Calculated properties

| crystal | space group | theory | remark | energy relative to the composition-weighted average of In5AlPSb5 and In5AlAsSb5 in their Cm forms [meV atom⁻¹] |
|---|---|---|---|---|
| In10Al2AsPSb10 | P1 | PBE0 | doubtful: it includes the strain energy of another functional's geometry | -0.116 |